Calculated properties

DFT (r2SCAN) predicts that Cs3KAs2O5 [Cm, no. 8] has an electron band mass of 1.10 m_e.